Calculated properties

1. zirconium copper silicide (Zr3Cu4Si2) [P-62m], (11-21)-oriented surface: RPBE DFT (RPBE) adsorption energy for H* -0.83 eV, DFT (RPBE) adsorption energy for S* -2.64 eV, ΔE_H* − ΔE_S* (RPBE) 1.81 eV
2. LaFe3Al2 intermetallic [Cmmm]: r2SCAN atomic volume 17.2 A^3/atom
3. chromium telluride (CrTe5) [P-1]: r²SCAN+rVV10 maximum local magnetic moment 2.92 Bohr magnetons, saturation magnetization 0.00 T, magnitude of the spin polarisation of the Fermi-level density of states 0.00 %, E(lowest non-FM order) − E(FM) -43 meV per magnetic atom
4. strontium thorium nitride (SrThN2) [R-3m]: r2SCAN formation enthalpy -1.53 eV/atom
5. lutetium vanadium oxide (Lu2V2O7) [C2/m]: HSE06 theoretical min. direct gap 1.41 eV
6. TiNb2Mo intermetallic [Fm-3m]: r2SCAN net magnetization 0.00 μB per atom
7. Ca2CuGa intermetallic [P2_1/m]: PBEsol atomic volume 24.4 A^3/atom
8. Ge2O6Zr [Pbcn]: r2SCAN atomic volume 9.9 A^3/atom
9. Ta24W7Fe [Fmmm]: r2SCAN (remark: the magnetic order is undecided) maximum local magnetic moment 1.56 Bohr magnetons, saturation magnetization 0.01 T, magnitude of the spin polarisation of the Fermi-level density of states 0.00 %, E(lowest non-FM order) − E(FM) 3 meV per magnetic atom
10. scheelite-type AgTcO4 [I41/a], (112) surface: r2SCAN ionisation energy 7.27 eV
11. AlHSiSr [P3m1]: r²SCAN+rVV10 atomic volume 18.9 A^3/atom
12. NaTbP2S6 [P-1]: r2SCAN formation enthalpy -1.09 eV/atom